{"formula": "Ni5Zn2Sn", "sg": "I4/mmm", "xc": "DFT-r2SCAN", "reflectivity for light of wavelength 450 nm [%]": 43, "reflectivity for light of wavelength 550 nm [%]": 54, "reflectivity for light of wavelength 633 nm [%]": 63, "reflectivity for light of wavelength 650 nm [%]": 64}